Computed values

Within hybrid DFT (HSE06), the in-layer Ni interstitial defect in free-standing ML 1T-SnS2 (remark: the same atoms are lower as another defect; such sites, shapes and spins missed their lab check) is found to have a d(Ni–S) to the nearest neighbour at q = +2 of 2.20 Å, a Bader charge of the Ni atom in charge state +2 of 0.74 e, a net spin magnetic moment (q = 0) of 0.0 μB, a d(Ni–S) to the nearest neighbour at q = 0 of 2.34 Å and a Bader charge of the Ni atom in charge state 0 of 0.11 e.